Calculations on In7GaTe4Se4 (Pm, monoclinic) with optB88-vdW (remark: doubtful: it includes the strain energy of another functional's geometry) yield a heat of formation of -0.4 eV/atom.

With DFT (PBEsol), we obtain for the In5Te2Se2S(11-20) surface (R3m, rhombohedral) (8.3 Å thick layer) a surface energy γ of 0.3 J m-2.

With HSE06 hybrid DFT, we obtain for IrCoGe2 (Fm-3m) a magnetic moment of 0.5 μB per atom.

With r2SCAN meta-GGA, we obtain for the (010) surface of Sc3GaAlN5 (Imm2) (4.4 Å film) a surface energy γ of 1.1 J m-2.

Calculations on a neutral vanadium monovacancy (v_V) (site 1 of 2) in TaNb3V2C3 (P3m1, trigonal) (36-site supercell, all Δμ = 0 relative to the elemental phases) with GAM (remark: doubtful: it includes the strain energy of another functional's geometry) yield a ΔEf of 4.8 eV.

With SevenNet-0+D3(BJ) (machine-learned potential), we obtain for HMgOF (Pmn21) a bulk elastic modulus of 87 GPa.

Calculations on CrAl (Imma, orthorhombic) with DFT (PBEsol) yield a density of states within about 0.4 eV of the Fermi energy of 0.755 states/eV per atom.

Calculations on the V3Fe2(101) surface (P4/mmm, tetragonal) (11.2 Å thick layer) with DFT (PBEsol) (remark: doubtful: two programs disagree under PBEsol) yield an electron spin polarization in an energy window around EF of 17.60 %.

With HSE06 hybrid DFT, we obtain for the AgPbAsS3(001) surface (P21/c, monoclinic) (7.3 Å thick layer) a calculated VBM–CBM gap of 2.2 eV.

Calculations on Nb2IrSi2 (P4/mbm, tetragonal) with DFT-LDA (remark: doubtful: it includes the strain energy of another functional's geometry) yield a heat of formation of -0.7 eV/atom.

Calculations on InGa3Al2P3Sb2As (P1) with PET-OMat-S (machine-learned potential) yield a G_VRH of 32.56 GPa, a VRH-averaged elastic modulus E of 82.11 GPa, a largest normal-mode wavenumber at the simulation cell's Brillouin-zone center of 360.2 1/cm, a mixing enthalpy with respect to R3 In4Al2P3Sb2As and R3 Ga4Al2P3Sb2As of 12.69 meV/atom, a Voigt-Reuss-Hill Poisson ratio ν_VRH of 0.261 and an empirical-model Hv of 4.917 GPa.

With PBEsol+D3(BJ), we obtain for a substitutional tin impurity at the silicon site (Sn_Si) in Ge9Si (I-4, tetragonal) (1 of 4 replaced) a substitution energy of 0.2 eV.